Compound, Symmetry, Method, Remark, Enthalpy of mixing ΔH_mix from the R-3m end members Cu4Al and Co4Al [meV atom⁻¹]
monoclinic Co5Cu3Al2, Pm, vdW-DF, doubtful: it includes the strain energy of another functional's geometry, 83.91